tetragonal Ag$_2$F$_8$LaSc in No. 139; GGA-PBEsol; E$_f$: -2.92 eV atom⁻¹
tetragonal ordered Cd$_{0.4}$Zn$_{0.6}$S$_{0.8}$Se$_{0.2}$ in No. 119; vdW-DF2; E$_f$: -0.83 eV atom⁻¹
BP in R-3m; r²SCAN; E$_f$: -0.39 eV atom⁻¹ [observed: BP (cubic, F-43m): formation enthalpy -27.6 kcal/mol (298 K)]
Hf4SSe5Te2 in Pm; MS-B86bl (remark: doubtful: it includes the strain energy of another functional's geometry); E$_f$: -1.05 eV atom⁻¹
rhombohedral Al$_2$La$_2$Se in No. 166; r²SCAN; E$_f$: -1.24 eV atom⁻¹
Pb4Hg2S3Se3 in C2/m; GGA-PBEsol; E$_f$: -0.37 eV atom⁻¹
monoclinic Ge$_2$InKO$_6$ in No. 15; GGA-PBEsol; E$_f$: -1.77 eV atom⁻¹
Hf3Co6Al2In in Immm; LDA (remark: doubtful: it includes the strain energy of another functional's geometry); E$_f$: -0.53 eV atom⁻¹
orthorhombic AgBaLaS$_3$ in No. 63; r²SCAN; E$_f$: -1.96 eV atom⁻¹
Ca2Ag3Au3Ga4 in Imm2; rVV10 (remark: doubtful: it includes the strain energy of another functional's geometry); E$_f$: -0.33 eV atom⁻¹
tetragonal Au$_2$CaMg in No. 123; GGA-PBEsol; E$_f$: -0.67 eV atom⁻¹
monoclinic ordered Al$_{0.25}$In$_{0.75}$S$_2$ in No. 8; r2SCAN+D3(BJ); E$_f$: -0.73 eV atom⁻¹